Task: estimate the r2SCAN+rVV10 result for MoCl5 adsorbed on a full inhibitor layer of ethanethiol (bound by EtSH → C2H5S* + ½ H2; 5.9 per nm²) on clean (110) facet of Mo (1.54 nm² cell) (remark: the adsorbed precursor is ionized, so this holds only at about one per cell).
Answer: shortest distance from the molecule's Mo to an inhibitor's H 2.83 Å, height of the precursor's Mo above the undisturbed layer's top heavy atom 2.5 Å and net Bader charge of the adsorbed molecule -0.91 e